| crystal | symmetry | system | theory | remark | highest optical phonon frequency at Γ [cm^-1] |
|---|---|---|---|---|---|
| trigonal Hf$_{2}$ZrSSe$_{5}$ | P3m1, No. 156 | - | r2SCAN+rVV10 | without LO-TO splitting | 319 |
| rhombohedral AlGa$_{4}$PAs$_{4}$ | R3m, No. 160 | (0001) plane strained biaxially by -2.25%, remaining dimensions unchanged | DFT-HSE06 | without LO-TO splitting | 457 |